DFT-r2SCAN gives the Ru-H pair (Ru on Al's site and interstitial H) in aluminum (space group Fm-3m, #225) (108-site cell, d$_{pair}$ = 3.34 Å, 3 host neighbors in common, CN(H–Al) = 6) a relaxation volume difference ΔΩ$_{rel}$ (pair minus sum of isolated defects) of -1.5 Å^3, a greatest distance moved by a host atom of 0.08 Å, a Ru Bader charge of -3.19 e, a d$_{min}$(Ru-Al) of 2.74 Å, a displacement of Ru from the ideal lattice site of 0.01 Å and a H Bader charge of -1.46 e.

DFT-r2SCAN predicts that the Zr-N pair (Zr on Cu's site and interstitial N) in copper (space group Fm-3m, #225) (separated by 4.11 Å, 1 host atom adjacent to both, 6 Cu around N, 108-site supercell) has a relaxation volume difference ΔΩ$_{rel}$ (pair minus sum of isolated defects) of 0.4 Å^3, a greatest distance moved by a host atom of 0.18 Å, a Zr Bader charge of 1.51 e, a d$_{min}$(Zr-Cu) of 2.60 Å, a displacement of Zr from the ideal lattice site of 0.03 Å and a N Bader charge of -1.21 e.

DFT-r2SCAN gives the Al-N pair (Al on Ir's site and interstitial N) in iridium (space group Fm-3m, #225) (108-site cell, d$_{pair}$ = 3.24 Å, 2 host neighbors in common, CN(N–Ir) = 4) a relaxation volume difference ΔΩ$_{rel}$ (pair minus sum of isolated defects) of 0.1 Å^3, a greatest distance moved by a host atom of 0.25 Å, an Al Bader charge of 2.22 e, a d$_{min}$(Al-Ir) of 2.69 Å, a displacement of Al from the ideal lattice site of 0.03 Å and a N Bader charge of -0.86 e.

DFT-r2SCAN predicts that the N-N pair (interstitial N) in copper dialuminide (space group I4/mcm, #140) (structure: θ phase, supercell: 96 sites, pair distance: 2.69 Å, shared host neighbors: 2, Al neighbors of each N: 4) has a relaxation volume difference ΔΩ$_{rel}$ (pair minus sum of isolated defects) of 0.8 Å^3, a greatest distance moved by a host atom of 0.19 Å and a d$_{min}$(N-Al) of 1.85 Å.

DFT-r2SCAN gives the O-O pair (interstitial O) in rhodium (space group Fm-3m, #225) (supercell of 108 sites, pair distance 2.65 Å, 1 shared host neighbour, each O with 4 neighbouring Rh) a relaxation volume difference ΔΩ$_{rel}$ (pair minus sum of isolated defects) of -0.2 Å^3, a greatest distance moved by a host atom of 0.41 Å, an O Bader charge of -0.85 e and a d$_{min}$(O-Rh) of 1.91 Å.

DFT-r2SCAN gives the Al-H pair (Al on Ru's site and interstitial H) in ruthenium (space group P6$_3$/mmc, #194) (96-site cell, d$_{pair}$ = 3.54 Å, 2 host neighbors in common, CN(H–Ru) = 6) a relaxation volume difference ΔΩ$_{rel}$ (pair minus sum of isolated defects) of -0.1 Å^3, a greatest distance moved by a host atom of 0.04 Å, an Al Bader charge of 2.00 e, a d$_{min}$(Al-Ru) of 2.66 Å, a displacement of Al from the ideal lattice site of 0.00 Å and a H Bader charge of -0.20 e.

DFT-r2SCAN gives the In-Zn pair (In on Ag's site and Zn on Ag's site) in silver (space group Fm-3m, #225) (supercell of 108 sites, pair distance 4.13 Å, ideal sites 4.11 Å apart, 4 shared host neighbours) a relaxation volume difference ΔΩ$_{rel}$ (pair minus sum of isolated defects) of 1.1 Å^3, a greatest distance moved by a host atom of 0.04 Å, an In Bader charge of 0.47 e, a d$_{min}$(In-Ag) of 2.92 Å, a displacement of In from the ideal lattice site of 0.01 Å and a Zn Bader charge of 0.33 e.